theta-Al2O3 (C2/m, No. 12), F-vacancy pair (F(O)–V(O)), ground-state configuration in each charge state; DD-r2SCAN (remark: not checked against measurements); relaxation volume ΔV_rel of the -1 charge state, Fermi energy at the valence band edge: 2.8 Å^3; trace of the relaxation volume tensor for q = -1, EF at the CBM: -4.5 Å^3; gradient of formation energy against tensile biaxial strain, (001) plane, charge -1, p-type limit (EF at VBM): -124 meV/%; rate of change of formation energy with axial tensile strain, stress applied along [100] only, charge -1, electron chemical potential at the valence band maximum: -17 meV/%
β-SiC, substitutional Ni impurity at the Si site, ground-state configuration in each charge state; DD-r2SCAN (remark: not checked against measurements); relaxation volume ΔV_rel of the -1 charge state, Fermi energy at the valence band edge: 3.1 Å^3; trace of the relaxation volume tensor for q = -1, EF at the CBM: 3.4 Å^3; gradient of formation energy against tensile biaxial strain, (001) plane, charge -1, p-type limit (EF at VBM): -61 meV/%; rate of change of formation energy with axial tensile strain, stress applied along [110] only, charge -1, electron chemical potential at the valence band maximum: -32 meV/%
orthorhombic HfO2 (Pca2_1, No. 29), Si-Si pair (Si(Hf)–Si(Hf)), ground-state configuration in each charge state; HSE (remark: not checked against measurements); defect relaxation volume for q = 0: -8.3 Å^3; slope of the defect formation energy versus biaxial strain in the (001) plane (tensile positive) for charge state 0: -16 meV/%; strain coefficient of the formation energy for uniaxial stress along [100], tension positive, charge state q = 0: -130 meV/%
cubic Al (Fm-3m, No. 225), Ni_Al at the (111) intrinsic stacking fault; r2SCAN (VASP); relaxation volume Ω_rel in the bulk-like region distant from the fault: -8.7 Å^3
cubic MgO (Fm-3m, No. 225), substitutional Co impurity at the Mg site, ground-state configuration in each charge state; DD-r2SCAN (remark: not checked against measurements); defect relaxation volume for q = 0: 0.9 Å^3
diamond cubic Si (Fd-3m, No. 227), vacancy-H pair (V(Si)–H(i)), ground-state configuration in each charge state; HSE; relaxation volume ΔV_rel of the +1 charge state, Fermi energy at the valence band edge: -3.5 Å^3; trace of the relaxation volume tensor for q = +1, EF at the CBM: -6.3 Å^3; gradient of formation energy against tensile biaxial strain, (001) plane, charge +1, p-type limit (EF at VBM): 27 meV/%; dE_f/dε for uniaxial stress ∥ [110] (ε > 0 in tension, q = +1, EF = E_VBM, min. over orientations): -40 meV/%; formation energy change per unit tensile strain under [110] uniaxial stress, highest value over orientations, q = +1, EF at the valence band maximum: 65 meV/%
Ti (P63/mmc), F trapped at a vacancy, F next to 5 Ti; r²SCAN (remark: rough, from a coarse k-mesh); relaxation volume ΔV_rel: 0.3 Å^3
zinc-blende BN, H interstitial, in the most stable geometry along its diffusion pathway; HSE (remark: not checked against measurements); relaxation volume ΔV_rel of the +1 charge state, Fermi energy at the valence band edge: 4.0 Å^3; trace of the relaxation volume tensor for q = +1, EF at the CBM: 4.5 Å^3
zinc-blende Si0.5Ge0.5, substitutional Mn impurity at the Si site, alloy with ordered site occupancies, energetically preferred defect structure taken separately for each charge; r²SCAN (remark: not checked against measurements); defect relaxation volume for q = 0: 4.1 Å^3; min. slope of formation energy vs. (001) biaxial tensile strain across orientational variants of the defect, charge 0: -67 meV/%; upper bound over defect orientations of the formation energy change per unit tensile biaxial strain in the (001) plane, defect charge 0: -9 meV/%; lowest slope of formation energy vs. tensile strain among defect orientations, uniaxial stress along [110], charge 0: -32 meV/%; maximum ∂E_form/∂ε over orientations, uniaxial tension along [110] with lateral relaxation, charge state 0: -4 meV/%
wurtzite GaN (P63mc), Pd on Ga's site, in its lowest form at each charge; DD-r2SCAN (remark: not checked against measurements); defect relaxation volume for q = 0: 5.4 Å^3; slope of the defect formation energy versus biaxial strain in the (001) plane (tensile positive) for charge state 0: -104 meV/%; strain coefficient of the formation energy for uniaxial stress along [100], tension positive, charge state q = 0: -35 meV/%
wurtzite AlN (P63mc), Zn on Al's site next to a vacancy of Al, in the lowest form on its migration path; GGA-PBEsol (remark: the pair may not be bound; a rival form or path lies close; not checked against measurements); relaxation volume ΔV_rel of the -4 charge state, Fermi energy at the valence band edge: 11.5 Å^3; trace of the relaxation volume tensor for q = -4, EF at the CBM: -14.9 Å^3
InGaZnO4 (P2/m), Hf on In's site, with its cations ordered, in its lowest form at each charge; DD-r2SCAN (remark: not checked against measurements); relaxation volume ΔV_rel of the +1 charge state, Fermi energy at the valence band edge: 0.6 Å^3; trace of the relaxation volume tensor for q = +1, EF at the CBM: 4.3 Å^3; gradient of formation energy against tensile biaxial strain, (001) plane, charge +1, p-type limit (EF at VBM): 53 meV/%; rate of change of formation energy with axial tensile strain, stress applied along [100] only, charge +1, electron chemical potential at the valence band maximum: -1 meV/%